First-principles data

crystal & space group & system & functional & energy relative to the unstrained cell [meV/atom] & shear stress [GPa] \\
\hline
L10 NiFe & P4/mmm & +3.6% shear strain between [110] and [001] & EAM (force field) & 13.82 & 11.83 \\